DFT results

rhombohedral Ga4Mn3 (R-3m); PBEsol; lowest zone-centre optic mode frequency (negative when imaginary) 97.96 cm^-1
monoclinic Ba2Bi2S5 (C2/m); MACE-MPA-0 (machine-learned potential) (remark: without LO-TO splitting); highest Γ-point phonon frequency 252 cm^-1
triclinic Cu3S8Ta2Tl3 (P1), selenium incorporated on the sulfur sublattice (site 1 of 4), 1-in-16 replacement; HSE06; calculated largest E_g near the Fermi energy 2.851 eV; calculated occupied-unoccupied gap 2.851 eV
Nb2CN (P-6m2), neutral C-on-N antisite, 32-atom cell, from the pure elements; PBEsol+D3(BJ)-ATM; ΔE_f 1.74 eV
rhombohedral As2BaCu4(10-10) surface (R-3m), 6.0 Å thick layer; WC (remark: doubtful: it includes the strain energy of another functional's geometry); surface energy per unit area 0.87 J m⁻²
orthorhombic B2CaRh2 (Fddd); optB88-vdW; density of states within about 0.4 eV of the Fermi energy 0.233 states/eV per atom
hexagonal N2WZn(11-20) surface (P63/mmc), 4.3 Å thick layer; r2SCAN+SOC (remark: doubtful: it includes the strain energy of another functional's geometry); surface energy per unit area 2.61 J m⁻²
tetragonal Ge2PdYZn (I-4m2), copper incorporated on the palladium sublattice, 1-in-5 replacement; r2SCAN+SOC; density of states within about 0.4 eV of the Fermi energy 0.202 states/eV per atom
In2Sb4Se4Te5, germanium incorporated on the antimony sublattice (site 3 of 4) in a sheet, 25% Ge-doped; r2SCAN+SOC; work function Φ 5.24 eV
tetragonal CaCu4Zn4(101) surface (I4/m), 15.1 Å thick layer; r2SCAN+D3(BJ); work function Φ 4.23 eV
Ni2AgAl3 (P3m1), (11-20) surface, 8.3 Å film; LDA (remark: doubtful: it includes the strain energy of another functional's geometry); surface energy per unit area 1.60 J m⁻²
MgSc3Ni2 (P4/mmm), (110) surface, 8.9 Å film; MVS; density of states within about 0.2 eV of the Fermi energy 0.647 states/eV per atom
rhombohedral HS2Ta (R3m), neutral sulfur-site vacancy (site 2 of 2), 28-atom supercell; r2SCAN+D3(BJ); average nearest-neighbor outward relaxation at the defect site -0.141 Å; largest host-atom relaxation distance 0.351 Å
monoclinic ordered Mg0.4Cd0.4Zn0.2S(010) surface (Cm), 4.0 Å thick layer; PBEsol+D3 (remark: doubtful: it includes the strain energy of another functional's geometry); surface energy per unit area 0.66 J m⁻²
monoclinic InNbO4 (P2/c), cadmium incorporated on the indium sublattice, 1-in-4 replacement; vdW-DF2 (remark: doubtful: it includes the strain energy of another functional's geometry); ΔE_sub 2.04 eV
monoclinic BiGe2Sb3Te8 (Cm), neutral tellurium-site vacancy (site 7 of 8), 42-atom supercell; HSE06; calculated largest E_g near the Fermi energy 0.570 eV; calculated occupied-unoccupied gap 0.570 eV